[HSE06] Sn4CuAu2(110) slab (space group C2/m), 3.9 Å thick (remark: doubtful): density of states within about 0.2 eV of the Fermi level = 0.453 states/eV per atom